{"compound": "CaO", "system": "neutral O vacancy, rock-salt, charge 0", "method": "HSE06 hybrid DFT", "remark": "this method missed its lab check", "E_f (μ = 1/2 E(O2), free molecule) [eV]": 6.87}